First-principles data

Al8 Cr1 Rh2 in Immm, #71 / DFT (r2SCAN) / mean Cr Bader volume: 17.7 Å³ / mean Rh Bader volume: 32.5 Å³ / mean Al Bader volume: 9.9 Å³
Bi2 Mn3 Se2 in C2/m, #12 / DFT (r2SCAN) / zz component of the Se electric-field-gradient tensor in its principal axis system: 2.92 ×10²¹ V/m² / asymmetry parameter of the electric field gradient at Se: 0.27